* a-InGaZnO₄ (cooling rate 3 K/ps), O atom (neighbours Ga at 1.85 Å (which has 3 O), Ga at 1.93 Å (4 O), Ga at 1.94 Å (4 O); 3.0 Å from the defect) at an O vacancy (charge +1; the missing O was bonded to 1 In and 2 Ga; nearest metals Ga at 1.8 Å, Ga at 2.0 Å, In at 2.5 Å, In at 3.2 Å and Ga at 3.7 Å): HSE06 on r2SCAN geometries (remark: a learned potential made the glass; this form is never the stable one in HSE06) s-like net spin within the atom's PAW radius 0.005 electrons, p-projected spin density integrated over the atomic PAW sphere 0.046 electrons